DFT results

When the (001) surface of Zn2AuAlTe4 (I-42m) is calculated with r²SCAN, the surface energy per unit area is 0.4 J m-2.
We ran r²SCAN on FeCo4Ni5 (Cmmm) and found that its mean atomic volume is 11 Å3/atom.
When interstitial H in Mg3Zn3Te4Se2 (P-4m2) is calculated with r2SCAN, against HSE06's band edges, the donor depth below Ec is 1.63 eV, the acceptor ionization energy ΔEA from the valence band edge is 0.69 eV, the deepest defect level measured from the nearest band edge is 0.69 eV and the formation energy of H_i⁺ at the VBM is 1.28 eV.
When Hf8In4N5 (P-3m1) is calculated with r²SCAN, the modulus of elasticity in shear is 92 GPa and the modulus of elasticity is 232 GPa.
When Cs3RbTlAl3S8 (C2) is calculated with r²SCAN, the crystallographic density Dx is 3.34 g/cm^3, the decomposition energy (negative if stable) is 35 meV atom⁻¹ and the E_coh is 3.78 eV/atom.
When HfZr2O6 (P2_1/c) is calculated with HSE, the calculated band gap is 5.3 eV.
When KLa3Te4 (R-3m) is calculated with r²SCAN, the γ (most stable face and termination) is 0.39 J m-2 and the work function ϕ of the energetically favoured termination of the easiest-to-form crystal face is 0.91 eV.
When Ba2Ca3C3P2 (Pnma) is calculated with r²SCAN, the enthalpy of formation is -0.7 eV/atom.